Calculated properties

Crystal & Symmetry & Functional & Energy of mixing from RbBr and KBr in the R3m structure [meV/atom] \\
\hline
RbK2Br3 & P1 & MS0 & 4.696 \\